First-principles data

According to WC, tetragonal ordered W0.5Mo0.5Pd2 (space group P4/mmm) has a near-Fermi-level density of states (DOS, window half-width ≈ 0.2 eV) of 0.762 states/eV per atom.
At the DFT-r2SCAN level, MnWN2 (space group P63/mmc) shows a near-Fermi-level density of states (DOS, window half-width ≈ 0.2 eV) of 0.151 states/eV per atom and a maximum spin magnetic moment on a single atom of 4.239 μB.
According to DFT-PBEsol, orthorhombic InAgNiCu (space group Pmm2) has a near-Fermi-level density of states (DOS, window half-width ≈ 0.2 eV) of 0.445 states/eV per atom.
According to DFT (LDA), tetragonal Au3V (space group I4/mmm) (remark: not the ground state) has a near-Fermi-level density of states (DOS, window half-width ≈ 0.2 eV) of 1.214 states/eV per atom, a Fermi velocity averaged over the Fermi surface of 1.982 10⁵ m/s, a spin polarization near the Fermi level of 56.07 % and a maximum spin magnetic moment on a single atom of 1.845 μB.
According to PBEsol+SOC, NiFe3O6 (space group Cmmm) (remark: not the ground state) has a near-Fermi-level density of states (DOS, window half-width ≈ 0.2 eV) of 1.037 states/eV per atom, a maximum spin magnetic moment on a single atom of 2.363 μB and a max. abs. orbital moment on a single atom of 0.184 μB.
At the DFT (LDA) level, tetragonal Pd6FeHf (space group P4/mmm) shows a near-Fermi-level density of states (DOS, window half-width ≈ 0.2 eV) of 0.551 states/eV per atom, a spin polarization near the Fermi level of -23.69 %, a maximum spin magnetic moment on a single atom of 3.336 μB, a magnetocrystalline anisotropy energy (MAE, easy axis positive) of 0.022 meV/atom, a MAE per unit volume (positive for easy-axis anisotropy) of 0.248 MJ/m³ and an orbital magnetic moment μ_L of the most magnetic species of 0.083 μB.
At the vdW-DF-cx level, trigonal AlNiRu (space group P3m1) (constrained to the CoNiAl lattice) shows a near-Fermi-level density of states (DOS, window half-width ≈ 0.2 eV) of 0.977 states/eV per atom.
According to DFT-PBEsol, cubic scandium disilicide (ScSi2) (space group Fm-3m) has a near-Fermi-level density of states (DOS, window half-width ≈ 0.2 eV) of 0.495 states/eV per atom, a Fermi velocity averaged over the Fermi surface of 7.585 10⁵ m/s and a total energy with respect to the Cmcm structure of 660.5 meV/atom.